Simulation summary

compound & symmetry & method & imaginary part of the interband dielectric function at 3 eV & imaginary part of the interband dielectric function at 5 eV \\
\hline
ZrNbAu2Ge4 & P4mm & r2SCAN & 18 & 12 \\